formula; space group; system; theory; remark; net spin moment of the cell [μB]; largest spin moment on one atom [μB]
orthorhombic ordered Sr0.5Ca0.5Al2O4; #44; neutral Al interstitial, 42-atom host supercell; DFT-LDA; -; 1; 0.431
triclinic Ag2Cr2O7; #2; Mg substituting for Ag (5-fold site), on 1 of 8 sublattice sites; DFT (PBEsol); -; 1; 0.222
thortveitite-type Y2Si2O7; -; Ag substituting for Y, on 1 of 6 sublattice sites; DFT (r2SCAN); -; 2; 0.804
NaLaHf2O6; Imm2; neutral F interstitial, 30-atom cell; DFT (PBEsol); -; 1; 0.445
monoclinic Ga4As3Bi; #5; Zn substituting for Ga (next to 2 As and 2 Bi), on 1 of 24 sublattice sites; DFT (PBEsol); doubtful; 0.208; 0.022
Bi3Te2S; P-3m1; V substituting for Bi (next to 3 S), 1 in 18; rVV10; -; 2; 1.572
triclinic In4NP2As; #1; Fe substituting for In (site 3 of 4), on 1 of 16 sublattice sites; r2SCAN+rVV10; doubtful: the moment doesn't fit the electron count, so bands are partly filled on this k-mesh; 4.889; 3.626
K2TiWN4; I-4; neutral Ti-on-K antisite (site 1 of 2), 40-atom cell; r2SCAN+D3(BJ)-ATM; -; 2.997; 1.632
monoclinic Sr2CN2ClBr; #8; Ga substituting for C, with 12.5% gallium; DFT (PBEsol); -; 1; 0.325
trigonal Mg2PbF6; #162; neutral F monovacancy, 27-atom host supercell; WC; -; 1; 0.173
NaBS2; R-3c; As substituting for S (2-fold site), 1 in 24; DFT (r2SCAN); -; 1; 0.226
3R-CuAlO2; -; Bi substituting for Cu, on 1 of 13 sublattice sites; TM; -; 2; 0.417
monoclinic ordered Sc0.5Ga0.25Al0.25N; #8; Si substituting for Al, on 1 of 4 sublattice sites; DFT (PBEsol); doubtful: the moment doesn't fit the electron count, so bands are partly filled on this k-mesh; 0.662; 0.059
tetragonal Mg3BN3; #123; Si substituting for N (6-fold site), on 1 of 24 sublattice sites; TASK; -; 1.032; 0.219
GaAl4B3N8; Cm; neutral N vacancy (site 5 of 8), 48-atom cell; DFT (r2SCAN); -; 1; 0.059
monoclinic Al3N2P; #8; neutral P monovacancy (site 1 of 2), 36-atom host supercell; DFT (r2SCAN); -; 1; 0.064